| formula | case | theory | remark | blue shift of the absorption edge [eV] | hole optical mass [m0] | Drude plasma frequency [eV] |
|---|---|---|---|---|---|---|
| ZnSe (F-43m) with Li on 1.56% of the Zn sites (3.4×10²⁰ cm⁻³) | periodic array of neutral dopants, at the undoped r2SCAN lattice, no spin-orbit coupling | TASK on r2SCAN geometries | the same calculation in HSE06 missed its lab check | 0.182 | 0.712 | 0.816 |
| γ-InSe (R3m) doped with P on 3.12% of the Se sites (5.3×10²⁰ cm⁻³) | bulk van der Waals crystal, ordered neutral dopants on the site next to 3 In in the layer's lower half along z, lattice fixed at undoped-host r2SCAN+rVV10 values, 3m site, without spin-orbit coupling | TASK on r2SCAN+rVV10 geometries | the same calculation in HSE06 missed its lab check; another form is close in energy, and other methods may prefer it | 0.481 | 0.591 | 1.11 |